{"formula": "Mo5S6Se4", "sg": "Cm, monoclinic", "xc": "PET-MAD-S 1.6+D3(BJ) (machine-learned potential)", "remark": "without LO-TO splitting", "highest-frequency Γ mode without LO–TO splitting [cm^-1]": 424}
{"formula": "Ti3WCo2", "sg": "P4/mmm, tetragonal", "xc": "EAM (force field)", "remark": "without LO-TO splitting", "highest-frequency Γ mode without LO–TO splitting [cm^-1]": 266}
{"formula": "ZnPSeS2", "sg": "C2/m, monoclinic", "xc": "rVV10", "remark": "without LO-TO splitting", "highest-frequency Γ mode without LO–TO splitting [cm^-1]": 523}
{"formula": "K5H4F", "sg": "Immm, orthorhombic", "xc": "PET-MAD-S 1.6 (machine-learned potential)", "remark": "without LO-TO splitting", "highest-frequency Γ mode without LO–TO splitting [cm^-1]": 768}